First-principles data

According to DFT-HSE06, an interstitial Al atom (Al(i)) in diamond cubic silicon (charge +2, spin 1/2, about Td symmetry, nucleus: Si with 4 Si at 2.35 to 2.36 Å, 8.18 Å from the atom with the most spin, mean of 12 alike) has a net spin on the atom (in its Voronoi cell) of 0.003 electrons.